At the DFT-r2SCAN level, LaY2Ni2B2N3 (I4/mmm) shows a real part of the dielectric constant at a wavelength of 633 nm of 4.2 and an imaginary relative permittivity (2nk) at 633 nm of 4.4.